Calculated properties

Task: estimate the transition-state theory on optB88-vdW//r²SCAN+rVV10 (no better than guessing on published processes) result for the initial uptake of (cyclopentadienyl)trimethoxohafnium after the inhibitor aniline (100 Pa; a layer with a one-molecule gap in each cell wherever it stays) on adsorbate-free W(110) against non-crystalline Si₃N₄ with 4.3 NH₂ and 4.3 NH per square nanometre (at 10 Pa precursor) (remark: r2SCAN+rVV10 missed its lab check on sticking probabilities; first steps on ideal surfaces, not a film's selectivity; one patch of a glass that a learned potential made; the slab has a lower form; this approach missed its lab check on selectivity; uptake on W(110) may be too high).
Answer: log10(R_W(110)/R_Si₃N₄) for uptake at 150 °C 3.2, log10(R_W(110)/R_Si₃N₄) for uptake at 250 °C 3.8 and log10(R_W(110)/R_Si₃N₄) for uptake at 350 °C 4.5